First-principles data

crystal & space group & method & energy of mixing from Si3N4 and Sn3N4 in the P63/m structure [meV/atom] \\
\hline
ordered Sn$_{2.5}$Si$_{0.5}$N$_{4}$ & Pm, No. 6 & HSE06 & 81.54 \\